Calculations on Li2MgY3S6 (C2/m) with HSE06 yield a density of states within about 0.4 eV of the Fermi level of 0.207 states/eV per atom.
Calculations on Zr3Si (Pm-3m) with PBEsol yield a density of states within about 0.4 eV of the Fermi level of 1.107 states/eV per atom.
With optPBE-vdW, we obtain for InSb4Se7 (P-3m1) (lattice fixed to that of InSb4Te7) a density of states within about 0.4 eV of the Fermi level of 0.281 states/eV per atom.
With r2SCAN+D3(BJ), we obtain for Hf2Zr2NbS10 (P3m1) (1.5 GPa) a density of states within about 0.4 eV of the Fermi level of 0.194 states/eV per atom.